Simulation summary

4H-silicon carbide (P6₃mc), Siᵢ, 4H polytype, charge -1, spin 1/2, about C1 symmetry, nucleus: Si with 4 C at 1.83 to 1.90 Å, 2.76 Å from the atom with the most spin by PBEsol on HSE06 geometries (remark: this charge is never the stable one; the isotropic part lacks core polarization) -> isotropic ²⁹Si hyperfine coupling a -22.4 MHz, axial ²⁹Si hyperfine coupling b (A∥ = a + 2b) -1.36 MHz
sinoite (disilicon dinitride oxide), V(Si)-V(N), charge +1, spin 1, about C1 symmetry, nucleus: Si with 1 O at 1.61 Å and 3 N at 1.70 to 1.95 Å, 6.61 Å from the atom with the most spin by DD-PBE0 on HSE06 geometries (remark: the isotropic part lacks core polarization) -> isotropic ²⁹Si hyperfine coupling a -6.25 MHz, axial ²⁹Si hyperfine coupling b (A∥ = a + 2b) -1.22 MHz
β-silicon nitride (P6₃/m), C(N)-Al(Si), charge +1, spin 1/2, on the N site with 3 Si at a mean 1.73 Å, about C1 symmetry, nucleus: Si with 3 N at 1.71 to 1.73 Å and 1 C at 1.93 Å, 1.93 Å from the atom with the most spin, the lower in isotropic coupling's size of 2 such by HSE06 (remark: the isotropic part lacks core polarization) -> isotropic ²⁹Si hyperfine coupling a 7.36 MHz, axial ²⁹Si hyperfine coupling b (A∥ = a + 2b) -2.40 MHz
low quartz (silica), C(O), charge -1, spin 1/2, about C1 symmetry, nucleus: Si with 3 O at 1.64 to 1.65 Å and 1 C at 1.74 Å, 1.74 Å from the atom with the most spin by HSE06 (remark: the isotropic part lacks core polarization) -> isotropic ²⁹Si hyperfine coupling a 48.2 MHz, axial ²⁹Si hyperfine coupling b (A∥ = a + 2b) -3.68 MHz
silicon-I, Hᵢ-C(Si), charge 0, spin 1/2, about C3v symmetry, nucleus: Si with 1 H at 2.14 Å and 3 Si at 2.31 Å, with the most spin by DD-PBE0 on HSE06 geometries (remark: the isotropic part lacks core polarization) -> isotropic ²⁹Si hyperfine coupling a -92.4 MHz, axial ²⁹Si hyperfine coupling b (A∥ = a + 2b) -57.5 MHz